Crystal	System	Method	Remark	Result
W(110)-(2×1) with 0.5 ML of O in threefold hollow sites	surface W atom (bonded to O and 10 W, and to C of the adsorbate; 1.1 Å below the adsorbate-free surface's top heavy atom; one of 2 alike) beside the adsorbed product of the step InMe3 → InMe2* + Me*, coverage 0.88 per nm²	RPBE ΔSCF on r²SCAN+rVV10 geometries	its lab check passed, but had no case like this; the product may have lower forms	core-level W 4f7/2 binding energy (from the Fermi level, calibrated to one measured line) 31.58 eV; core-level W 4f7/2 binding-energy shift (relative to the substrate's own line) 0.19 eV
(101) face of alpha-cristobalite SiO2 carrying 4.9 hydroxyls per square nanometre as single silanols	W atom (in Cl2H2O2W; bonded to 2 O and 2 Cl, and to 2 O of the surface) of the adsorbed product of the step O-WCl3(OH)* + H2O → O-WCl2(OH)2* + HCl (earlier: WCl5 binds at O-H and loses Cl as HCl, then H2O replaces the grafted group's Cl with OH, releasing HCl), coverage 0.61 per nm²	r²SCAN ΔSCF on r²SCAN+rVV10 geometries	its lab check passed, but had no case like this; its calibration, in a metal, may not carry over; the product may have lower forms; about the mean of a spin-split line; less sure for a transition metal in a compound	core-level W 4f7/2 binding energy (from the vacuum level of the adsorbate-free surface, calibrated to one measured line) 41.08 eV
Ge(100)-(2×1) with every dimer capped by one OH and one H, the OH groups aligned on one side of the row	W atom (in F5W; bonded to 5 F, and to O of the surface) of the adsorbed product of the step O-H* + WF6 → O-WF5* + HF, coverage 0.78 per nm²	HSE06 ΔSCF on r²SCAN+rVV10 geometries	its lab check passed, but had no case like this; its calibration, in a metal, may not carry over; the product may have lower forms; less sure, as electrons probably drifted into a level that the hole pulls down; functionals disagree widely; less sure for a transition metal in a compound	core-level W 4f7/2 binding energy (from the vacuum level of the adsorbate-free surface, calibrated to one measured line) 41.27 eV
pristine Rh(111)	W atom (in Cl4W; bonded to 4 Cl, and to 3 Rh of the surface) of the adsorbed product of the step WCl5 → WCl4* + Cl*, coverage 1.01 per nm²	r²SCAN ΔSCF on r²SCAN+rVV10 geometries	its lab check passed, but had no case like this; its calibration, in a metal, may not carry over; the product may have lower forms; less sure for a transition metal in a compound	core-level W 4f7/2 binding energy (from the Fermi level, calibrated to one measured line) 32.50 eV
OH-terminated amorphous Al2O3 (7.2 OH nm⁻²)	W atom (in F5W; bonded to 5 F, and to O of the surface) of the adsorbed product of the step O-H* + WF6 → O-WF5* + HF, coverage 0.90 per nm²	PBEsol ΔSCF on r²SCAN+rVV10 geometries	its lab check passed, but had no case like this; one small patch, and a learned potential made the glass; the surface is metastable, as it has a lower form; its calibration, in a metal, may not carry over; the product may have lower forms; less sure, as electrons probably drifted into a level that the hole pulls down; functionals disagree widely; less sure for a transition metal in a compound	core-level W 4f7/2 binding energy (from the vacuum level of the adsorbate-free surface, calibrated to one measured line) 42.05 eV